formula, symmetry, method, result
CuMnGaO3, "P3m1, no. 156", r2SCAN+U, V/N 11.6 A^3/atom
ScRu3Ge, Fm-3m, r2SCAN, net spin moment 0.06 μB/atom
IrP2O5, "Cm, no. 8", r2SCAN+rVV10, net spin moment 0.00 μB/atom
Ge2SiO6, "Ibam, no. 72", HSE06, calculated smallest valence-to-conduction band separation at the same k-point 5.95 eV; mass density 3.21 g/cm^3; energy relative to competing phases 34 meV atom⁻¹